According to SevenNet-l3i5 (machine-learned potential), Si₂CO₆ [C2] (remark: without LO-TO splitting) has a top optical phonon of 1149 cm-1. At the PBEsol level, CdZnSeTe [P3m1] (-0.8% uniaxial strain along [11-20]) shows an energy relative to the unstrained cell of 0.357 meV/atom and a uniaxial stress, positive in tension of -0.434 GPa. At the PBE level, WTiO₄ [I4̄m2] (strained +1.2% in shear between [100] and [001]) shows a density of states within about 0.2 eV of the Fermi level of 0.334 states/eV per atom, an energy relative to the unstrained cell of 0.299 meV/atom and a shear stress of 0.717 GPa. At the TASK level, SeCl₄ [P2₁2₁2₁] shows a calculated band gap of 2.86 eV. According to AM05, PdCo [R3̄m] ((0001)-plane biaxial strain: -1.5%) (remark: not the ground state) has a density of states within about 0.4 eV of the Fermi level of 1.470 states/eV per atom and a largest spin moment on one atom of 1.910 μB. Experimentally, unstrained PdCo (phase not stated) has an ordered moment of 1.97 μB (for Co, neutron diffraction). According to SevenNet-l3i5 (machine-learned potential), ZrMoN₂ [R3̄m] has a bulk modulus of 271 GPa. At the PBE level, ZrGeSi2O8 [P2/m] shows a lattice constant a of 4.466 Å, a lattice constant b of 2.890 Å, a lattice constant c of 9.001 Å, a density of 4.975 g/cm³, a mean distance to the nearest neighbour of 1.847 Å and a β of the conventional cell of 90.88 °. At the LDA level, Hf2NbTiO8 [Pmm2] shows a net moment of 0.04 μB/atom. According to LDA, In₂AlSb₃ [P3m1] has an elastic Debye temperature of 226.9 K. At the PBE level, YFe₃AlSi [P6₃/mmc] shows a density of 5.853 g/cm³, a mean distance to the nearest neighbour of 2.525 Å, a lattice constant a of 5.137 Å, a lattice constant c of 7.734 Å and a mean distance from the Fe site to its 8 nearest neighbours of 2.503 Å. At the PET-OMat-S (machine-learned potential) level, kyawthuite (BiSbO₄) [C2/c] ((001)-plane biaxial strain: +2%) shows an energy relative to the unstrained cell of 6.666 meV/atom and a mean in-plane stress, positive in tension of 3.720 GPa. According to Stillinger-Weber (force field), ordered Hg₀.₅Cd₀.₅Se [P3m1] (strained +3% in shear between [11̄00] and [0001]) (remark: without LO-TO splitting) has a top optical phonon of 249 cm-1. According to PBE+D3(BJ), SnSeS [P3̄m1] has a bulk modulus of 35 GPa. According to LDA, Nb2CN [R-3m] (+2.4% biaxial strain in the (0001) plane) has a calculated band gap of 0.00 eV. At the PBE level, a sheet of InGaSe2 shows an energy of formation of -0.54 eV/atom. At the rVV10 level, GeCr2SiTe6 [R3] shows a lowest optical phonon at the zone centre (negative if imaginary) of 73.04 cm⁻¹. According to PBE+D3(BJ), BiTaS₂Se₂ [P3m1] (P = 4.5 GPa) has a change in volume of -8.575 %. At the PBEsol level, zircon-type ScPO₄ (under uniaxial strain of +1.5% in the [110] direction) shows a mean transverse strain of -0.514 %. At the PBE level, rock-salt SiC [Fm-3m] shows a density of states within about 0.2 eV of the Fermi level of 0.136 states/eV per atom. At the HSE06@PBE level, Ca2SiO4 [P-3m1] shows a calculated band gap of 5.98 eV. According to WC, Fe₂Co₆NiSi₃ [I4/mmm] has a density of states within about 0.4 eV of the Fermi level of 0.872 states/eV per atom, a spin polarisation near the Fermi level of -44.65 % and a largest spin moment on one atom of 2.668 μB. According to PBE, ordered Mg₀.₂₅Cd₀.₅Zn₀.₂₅S [P3m1] (ordered P3m1 structure with 40% unlike-atom pairs) has a calculated band gap of 1.68 eV. At the PBEsol level, cubic SrZrO3 [Pm-3m] shows a calculated smallest direct gap of 3.563 eV. According to HSE06, Mo₃ReS₅Se₃ [P3m1] has a largest spin moment on one atom of 0.533 μB.